* SnGeSi2O8 (P3), +2.4% biaxial strain in the (0001) plane, other dimensions held: PBE calculated band gap 3.18 eV